{"compound": "Bi2MgO6", "space_group": "P321", "method": "r²SCAN", "bulk modulus K [GPa]": 145}
{"compound": "monoclinic Co₃Mn₄O₁₄", "space_group": "No. 9", "method": "r2SCAN+U+rVV10", "theoretical density [g/cc]": 4.61, "decomposition energy (negative if stable) [meV/atom]": 143}
{"compound": "cubic MoSeBr", "space_group": "No. 216", "method": "r2SCAN+rVV10", "magnetic moment per atom [Bohr magnetons per atom]": 0.00}
{"compound": "monoclinic KAlTiGeO₆", "space_group": "No. 5", "method": "r²SCAN", "theoretical density [g/cc]": 2.02, "decomposition energy (negative if stable) [meV/atom]": 94, "cohesive energy Ec [eV per atom]": 5.65}
{"compound": "AgHgCdGaS4", "space_group": "Pc", "method": "r²SCAN", "theoretical density [g/cc]": 5.44, "decomposition energy (negative if stable) [meV/atom]": 9, "cohesive energy Ec [eV per atom]": 2.95}
{"compound": "orthorhombic KCuNpS₃", "space_group": "No. 63", "method": "HSE", "remark": "the magnetic order is undecided", "largest site-resolved magnetic moment [Bohr magnetons]": 2.96, "saturation magnetization [T]": 0.24, "lowest energy among non-FM spin configurations, referenced to FM [meV per magnetic atom]": 8}
{"compound": "tetragonal LaOBr", "space_group": "No. 129", "system": "(001) slab", "method": "r²SCAN", "γ_surf [J/m^2]": 0.09}
{"compound": "trigonal Be₁₉SiS₁₉", "space_group": "No. 143", "method": "r²SCAN", "mean atomic volume [Å³ per atom]": 14.7}
{"compound": "cubic ZnInF₃", "space_group": "No. 221", "method": "r2SCAN+rVV10", "theoretical density [g/cc]": 5.73, "decomposition energy (negative if stable) [meV/atom]": 65, "cohesive energy Ec [eV per atom]": 3.66}
{"compound": "Rb3IrO5", "space_group": "Cmcm", "method": "r²SCAN", "bulk modulus K [GPa]": 36}
{"compound": "CoPt7", "space_group": "Fm-3m", "system": "neutral Co vacancy", "method": "r²SCAN", "M_tot(with vacancy) − M_tot(pristine) [Bohr magnetons]": -3.94}
{"compound": "GdGa15As16", "space_group": "I-43m", "method": "HSE", "theoretical VBM–CBM gap [eV]": 1.32}
{"compound": "tetragonal Cd₄BeS₅", "space_group": "No. 82", "method": "G0W0@r2SCAN", "theoretical electronic energy gap Eg in the G0W0 approximation [eV]": 2.96}
{"compound": "brucite Mg(OH)₂", "space_group": "No. 164", "method": "r²SCAN", "magnetic moment per atom [Bohr magnetons per atom]": 0.00}
{"compound": "rhombohedral Tl₃Lu₃WO₁₂", "space_group": "No. 146", "method": "r²SCAN", "theoretical VBM–CBM gap [eV]": 2.18}
{"compound": "κ-Hf₉Re₄Co", "system": "oxygen at an interstitial site", "method": "r²SCAN", "E_bind (single O interstitial) [eV]": 5.61, "V(host + one O atom) − V(host) [Å³]": 0.3, "O-induced change in net cell magnetic moment (one atom added) [Bohr magnetons]": 0.00}
{"compound": "orthorhombic Hf₄Ge₂SbTe", "space_group": "No. 38", "method": "r²SCAN", "mean atomic volume [Å³ per atom]": 21.2}
{"compound": "Mg2HfO4", "space_group": "P4122", "system": "(112) surface", "method": "r2SCAN+rVV10", "γ_surf [J/m^2]": 1.83}
{"compound": "Mg5RhPd5Pb", "space_group": "P4/mmm", "system": "(001) surface", "method": "RPBE", "RPBE adsorption energy of H [eV]": -0.09, "RPBE adsorption energy of S [eV]": -0.89, "RPBE adsorption energy of H relative to that of S [eV]": 0.80}
{"compound": "trigonal BiZn₆Al₆Ir₅O₂₄", "space_group": "No. 164", "system": "(0001) slab", "method": "r²SCAN", "workfunction [eV]": 2.83}
{"compound": "hexagonal SrMgSbCl", "space_group": "No. 186", "method": "r2SCAN+rVV10", "heat of formation [eV per atom]": -1.58}
{"compound": "hexagonal KNbS₂", "space_group": "No. 194", "method": "HSE", "theoretical VBM–CBM gap [eV]": 1.09}
{"compound": "cubic Sc₆ReN₈", "space_group": "No. 225", "method": "r²SCAN", "heat of formation [eV per atom]": -1.67}
{"compound": "CsCuSc2Se4", "space_group": "Cmcm", "method": "r2SCAN+rVV10", "heat of formation [eV per atom]": -1.55}